Calculated properties

With r²SCAN+rVV10, we obtain for a free-standing (101) film of 8 cation layers cut from polar orthorhombic (Pca21) HfO2 (polar axis c, with 1 × (O replaced by 2 Cl) on each face per 36 Å² cell, faces named by its polarization as cut) (remark: not checked against measurements; the film left that phase as it relaxed, and what it became depends on the search; the k-mesh can miss a band edge) an ionisation energy (polarization's positive face) of 8.34 eV, an ionisation energy (polarization's negative face) of 8.34 eV, an electron affinity (polarization's positive face) of 3.97 eV, an electron affinity (polarization's negative face) of 3.97 eV and a calculated band gap (counting any surface states) of 4.4 eV.
Calculations on a t-ZrO2 (001) slab in vacuum (P42/nmc, 12 cation layers) (indexed on a 3.6 × 3.6 × 5.2 Å cell, bare) with one-shot HSE06 on r²SCAN+rVV10 orbitals and geometries (remark: not checked against measurements; the k-mesh can miss a band edge) yield an ionisation energy (mean of both faces) of 8.37 eV, an electron affinity (mean of both faces) of 3.24 eV and a calculated band gap (counting any surface states) of 5.1 eV.
With r²SCAN+rVV10, we obtain for a t-Hf0.5Zr0.5O2 (112) slab in vacuum (P42/nmc, 12 cation layers) (indexed on a 3.6 × 3.6 × 5.2 Å cell, Hf and Zr in alternate planes, bare) (remark: not checked against measurements; it may have no barrier to the lower form; only metastable; the k-mesh can miss a band edge) an ionisation energy (mean of both faces) of 6.51 eV, an electron affinity (mean of both faces) of 2.41 eV and a calculated band gap (counting any surface states) of 4.1 eV.